Computed values

| Compound | Space group | Method | Remark | Result | experiment |
|---|---|---|---|---|---|
| tetragonal ordered Mg₀.₈Zn₀.₂Zr | P4/mmm | r²SCAN | - | net magnetic moment 0.05 μB per atom | - |
| Cs2PbSn | Cc | r²SCAN+rVV10 | - | density 5.14 g/cm³; energy above competing phases 18 meV/atom; cohesive energy 2.44 eV/atom | - |
| monoclinic CsNaSn₂Se₅ | Cc | PBEsol | - | density 4.74 g/cm³ | - |
| tetragonal Li₂MnAlTe₄ | I-4 | PBE | - | volume 30.5 Å³ per atom | - |
| cubic sodium magnesium trifluoride | - | PBEsol | - | density 2.90 g/cm³ | NaMgF3 (neighborite, Pnma): density 3.058 g/cm³ (X-ray density) |
| double perovskite NaBa₂OsO₆ | - | HSE06 | - | formation energy -1.95 eV per atom | - |
| CaSn2As2 | R-3m | r²SCAN+rVV10 | - | density 5.47 g/cm³; energy above competing phases -50 meV/atom; cohesive energy 3.68 eV/atom; states at Fermi level 0.06 per eV per atom | - |
| orthorhombic iron monoxide (FeO) | Cccm | r²SCAN+U | - | density 4.87 g/cm³; energy above competing phases 78 meV/atom | FeO (cubic, Fm-3m): density 6 g/cm³ (298 K) |
| orthorhombic BaSiOSe₂ | P2₁2₁2₁ | PBE | - | volume 26.9 Å³ per atom | - |
| tetragonal Na₃Ag₂Br₅ | I4/mmm | HSEsol | - | net magnetic moment 0.00 μB per atom | - |
| tetragonal SmCu₂Ge₂ | I4/mmm | PBE | 4f moments left out | net magnetic moment 0.00 μB per atom | - |
| hexagonal VCrRh₆ | P6₃/mmc | r²SCAN | - | net magnetic moment 0.00 μB per atom | - |